r2SCAN meta-GGA predicts that the Y-Rh-Ag compound Y4RhAg3 in P4/mmm has a volume-normalized absorption cross section of a small nanosphere in water (400–700 nm) of 31 μm²/μm³ and a volume-normalized absorption cross section of a small nanosphere in water (700–1350 nm) of 8.1 μm²/μm³. r2SCAN meta-GGA gives the La-Ni-Au compound La2NiAu3 in Pmm2 a volume-normalized absorption cross section of a small nanosphere in water (400–700 nm) of 22 μm²/μm³ and a volume-normalized absorption cross section of a small nanosphere in water (700–1350 nm) of 6.5 μm²/μm³. r2SCAN meta-GGA predicts that LaYAu3 in Cmcm has a volume-normalized absorption cross section of a small nanosphere in water (400–700 nm) of 31 μm²/μm³ and a volume-normalized absorption cross section of a small nanosphere in water (700–1350 nm) of 4.9 μm²/μm³. r2SCAN meta-GGA gives Hf4BiSbP2 in P-6m2 a volume-normalized absorption cross section of a small nanosphere in water (400–700 nm) of 13 μm²/μm³ and a volume-normalized absorption cross section of a small nanosphere in water (700–1350 nm) of 5.5 μm²/μm³. r2SCAN meta-GGA gives zirconium nickel silicide (ZrNi2Si2) in P4/nmm a volume-normalized absorption cross section of a small nanosphere in water (400–700 nm) of 12 μm²/μm³ and a volume-normalized absorption cross section of a small nanosphere in water (700–1350 nm) of 6.5 μm²/μm³. r2SCAN meta-GGA gives the Eu-Ru-Ga compound EuRuGa in P4/nmm a volume-normalized absorption cross section of a small nanosphere in water (400–700 nm) of 15 μm²/μm³ and a volume-normalized absorption cross section of a small nanosphere in water (700–1350 nm) of 6.3 μm²/μm³. r2SCAN meta-GGA predicts that the Sc-Mg-Zn compound ScMgZn4 in F-43m has a volume-normalized absorption cross section of a small nanosphere in water (400–700 nm) of 17 μm²/μm³ and a volume-normalized absorption cross section of a small nanosphere in water (700–1350 nm) of 3.2 μm²/μm³. r2SCAN meta-GGA predicts that palladium arsenide (PdAs) in Pnma has a volume-normalized absorption cross section of a small nanosphere in water (400–700 nm) of 19 μm²/μm³ and a volume-normalized absorption cross section of a small nanosphere in water (700–1350 nm) of 3.9 μm²/μm³. r2SCAN meta-GGA predicts that Co3Ga2Al in P4/mmm has a volume-normalized absorption cross section of a small nanosphere in water (400–700 nm) of 20 μm²/μm³ and a volume-normalized absorption cross section of a small nanosphere in water (700–1350 nm) of 6.7 μm²/μm³. r2SCAN meta-GGA gives the Pd-Cu-Au compound Pd4Cu4Au in I4/mmm a volume-normalized absorption cross section of a small nanosphere in water (400–700 nm) of 21 μm²/μm³ and a volume-normalized absorption cross section of a small nanosphere in water (700–1350 nm) of 4.4 μm²/μm³. r2SCAN meta-GGA predicts that iron aluminum germanide (Fe7Al4Ge6) in Im-3m has a volume-normalized absorption cross section of a small nanosphere in water (400–700 nm) of 11 μm²/μm³ and a volume-normalized absorption cross section of a small nanosphere in water (700–1350 nm) of 3.6 μm²/μm³. r2SCAN meta-GGA predicts that La3Cu3Ga2 in Cmcm has a volume-normalized absorption cross section of a small nanosphere in water (400–700 nm) of 21 μm²/μm³ and a volume-normalized absorption cross section of a small nanosphere in water (700–1350 nm) of 4.9 μm²/μm³. r2SCAN meta-GGA predicts that the Pt-Ga compound Pt2Ga5 in C2/c has a volume-normalized absorption cross section of a small nanosphere in water (400–700 nm) of 10 μm²/μm³ and a volume-normalized absorption cross section of a small nanosphere in water (700–1350 nm) of 3.3 μm²/μm³. r2SCAN meta-GGA predicts that magnesium ruthenium germanide (MgRuGe2) in Cmcm has a volume-normalized absorption cross section of a small nanosphere in water (400–700 nm) of 9.4 μm²/μm³ and a volume-normalized absorption cross section of a small nanosphere in water (700–1350 nm) of 4.7 μm²/μm³. r2SCAN meta-GGA gives Ce2NbReN6 in P21/c a volume-normalized absorption cross section of a small nanosphere in water (400–700 nm) of 14 μm²/μm³ and a volume-normalized absorption cross section of a small nanosphere in water (700–1350 nm) of 7.2 μm²/μm³. r2SCAN meta-GGA predicts that the Sc-Pd-Cu compound Sc2Pd3Cu3 in Pmmm has a volume-normalized absorption cross section of a small nanosphere in water (400–700 nm) of 13 μm²/μm³ and a volume-normalized absorption cross section of a small nanosphere in water (700–1350 nm) of 5.1 μm²/μm³.